r2SCAN run on Pb5SnS2Te4 (space group Pm), biaxially strained by -3.6% in the (100) plane finished: largest Pb–ligand distance in the first coordination shell = 3.561 angstrom, perpendicular strain ε⊥ along the (100) normal = 5.088 %
r2SCAN run on AgPb2Br5 (space group C2/c), at 1.5 GPa finished: largest Pb–ligand distance in the first coordination shell = 3.436 angstrom, volume change = -4.269 %